* orthorhombic In4AlPSb4 (Imm2, orthorhombic), (100) facet, thickness t = 6.7 Å: hybrid DFT (HSE06) surface energy 0.47 J/m2
* tetragonal ReGaSi (P4/nmm, tetragonal), (110) facet, thickness t = 4.5 Å: PET-OMat-S (machine-learned potential) surface energy 1.79 J/m2
* Ti6Bi2N (P-3m1), (0001) surface, 19.2 Å film: PET-OMAD-S (machine-learned potential) surface energy 1.49 J/m2
* orthorhombic CrCoP (Pnma, orthorhombic), (010) facet, thickness t = 5.2 Å: DFT (PBEsol) surface energy 2.68 J/m2
* rhombohedral Mo3N2 (R-3c, rhombohedral), (10-11) facet, thickness t = 4.2 Å: PET-OMAD-S (machine-learned potential) surface energy 2.14 J/m2
* NaAg2AsO4 (I-42m), (100) surface, 4.9 Å film: MACE-MPA-0 (machine-learned potential) surface energy 0.55 J/m2
* monoclinic Ti3MoN2 (C2/m, monoclinic), (110) facet, thickness t = 11.3 Å: HSEsol (remark: doubtful: it includes the strain energy of another functional's geometry) surface energy 2.80 J/m2
* tetragonal U2Ir2Sn (P4/mbm, tetragonal), (100) facet, thickness t = 11.4 Å: PBEsol+SOC (remark: doubtful) surface energy 1.99 J/m2
* rhombohedral Ti2GeN (R-3m, rhombohedral), (11-20) facet, thickness t = 9.0 Å: vdW-DF2 (remark: doubtful: it includes the strain energy of another functional's geometry) surface energy 1.38 J/m2
* orthorhombic V2Pd3 (Cmcm, orthorhombic), (001) facet, thickness t = 8.7 Å: DFT (PBEsol) surface energy 1.97 J/m2
* hexagonal Hf4C2SiGe (P-6m2, hexagonal), (11-20) facet, thickness t = 6.5 Å: r2SCAN+D3(BJ) (remark: doubtful: this method may have relaxed the cell to another structure than the given one) surface energy 2.52 J/m2
* Y3Sc7 (C2/m), (010) surface, 9.4 Å film: DFT (PBEsol) surface energy 1.17 J/m2